Task: estimate the r2SCAN result for rhombohedral lithium magnesium hafnium nitride Li$_{2}$MgHf$_{2}$N$_{4}$ in R$\bar{3}$m, No. 166.
Answer: theoretical density 7.95 g cm⁻³, energy above the lowest-energy combination of other phases 9 meV atom⁻¹ and E$_{coh}$ 5.57 eV atom⁻¹

Q: What does r²SCAN+rVV10 give for the (100) facet of tetragonal Th$_{2}$CAs in I$\bar{4}$2d, No. 122?
A: The surface energy per unit area is 1.49 J/m^2.